Computed values

With r²SCAN+D3(BJ)+SOC, we obtain for neutral Mo(W) (site 3 of 3) in NbW6Mo (P4/mmm, #123) (32 atoms per supercell) a density of states within about 0.4 eV of the Fermi level of 0.385 states/eV per atom.